MgInGa4S8 in F-43m by MACE-MPA-0 (machine-learned potential) → min. optical phonon freq. at Γ (imag. as negative) 58.98 cm^-1
ordered PbS0.6Se0.4 in R-3m, no. 166 by optB88-vdW → min. optical phonon freq. at Γ (imag. as negative) 24.09 cm^-1
Zn3Al5 in R-3m by DFT-PBEsol → min. optical phonon freq. at Γ (imag. as negative) 77.51 cm^-1, basal-plane ρe-ph at room temperature 5.140 μΩ cm, ρc (phonon-limited, 300 K) 4.519 μΩ cm, electron-phonon coupling parameter 0.497, 300 K electron mean free path 13.52 nm
Ta2O5 in Cmmm, at 3 GPa by DFT-HSE06 → min. optical phonon freq. at Γ (imag. as negative) -32.08 cm^-1
BeCu2PbTe4 in I-4, no. 82 by PET-OMat-S (machine-learned potential) → min. optical phonon freq. at Γ (imag. as negative) 46.47 cm^-1
InGa3N3Sb in P3m1, no. 156 by DFT-r2SCAN → min. optical phonon freq. at Γ (imag. as negative) 34.56 cm^-1
NbGa3 in I4/mmm, -0.8% uniaxial strain along [001] by DFT-PBEsol → min. optical phonon freq. at Γ (imag. as negative) 92.72 cm^-1, basal-plane ρe-ph at room temperature 23.86 μΩ cm, ρc (phonon-limited, 300 K) 24.12 μΩ cm, electron-phonon coupling parameter 0.121, 300 K electron mean free path 25.81 nm
Mg3Y2Hf in P4/mmm by MACE-MPA-0 (machine-learned potential) → min. optical phonon freq. at Γ (imag. as negative) 77.88 cm^-1
ordered BaS0.25Se0.75 in P4/mmm, no. 123 by DFT (LDA) → min. optical phonon freq. at Γ (imag. as negative) 38.93 cm^-1
Ta2C in P-31m, no. 162 by SG4 → min. optical phonon freq. at Γ (imag. as negative) 116.3 cm^-1
Sc3FeRh2 in P4/mmm, no. 123 by HSE03 (remark: doubtful) → min. optical phonon freq. at Γ (imag. as negative) 65.00 cm^-1
Cd2Mg3S2Te3 in R3m by DFT-HSE06 → min. optical phonon freq. at Γ (imag. as negative) 24.73 cm^-1